{"formula": "Li₃SbSe₄", "sg": "No. 33", "xc": "r2SCAN+rVV10", "crystal density [g cm⁻³]": 3.86, "decomposition energy (negative if stable) [meV/atom]": 38, "cohesive energy [eV atom⁻¹]": 3.16}
{"formula": "sodium tetrasilicate (Na₂Si₄O₉)", "sg": "No. 113", "measured": "Na2Si4O9 (ertixiite, cubic): density 2.35 g/cm³", "xc": "r2SCAN+rVV10", "crystal density [g cm⁻³]": 2.43, "decomposition energy (negative if stable) [meV/atom]": 83, "cohesive energy [eV atom⁻¹]": 5.94}
{"formula": "LaPd₅Te₂", "sg": "No. 139", "xc": "r²SCAN", "crystal density [g cm⁻³]": 9.02, "decomposition energy (negative if stable) [meV/atom]": 308, "cohesive energy [eV atom⁻¹]": 4.02, "N(E_F) [per eV per atom]": 0.68}
{"formula": "bismuth diselenide (BiSe₂)", "sg": "No. 164", "xc": "r2SCAN+rVV10", "crystal density [g cm⁻³]": 7.61, "decomposition energy (negative if stable) [meV/atom]": 185, "cohesive energy [eV atom⁻¹]": 2.83, "N(E_F) [per eV per atom]": 0.67}
{"formula": "Nb₄S₈Zn", "sg": "No. 194", "xc": "r²SCAN", "crystal density [g cm⁻³]": 4.76, "decomposition energy (negative if stable) [meV/atom]": 12, "cohesive energy [eV atom⁻¹]": 5.14, "N(E_F) [per eV per atom]": 0.32}
{"formula": "Ge₂PaRu₂", "sg": "No. 139", "xc": "r²SCAN", "crystal density [g cm⁻³]": 10.97, "decomposition energy (negative if stable) [meV/atom]": 69, "cohesive energy [eV atom⁻¹]": 5.95, "N(E_F) [per eV per atom]": 0.51}
{"formula": "CdSeTeZn", "sg": "No. 160", "xc": "r2SCAN+rVV10", "crystal density [g cm⁻³]": 5.65, "cohesive energy [eV atom⁻¹]": 2.70}
{"formula": "Li2HfSe3", "sg": "C2/m", "xc": "r²SCAN", "crystal density [g cm⁻³]": 5.79, "decomposition energy (negative if stable) [meV/atom]": -37, "cohesive energy [eV atom⁻¹]": 4.38}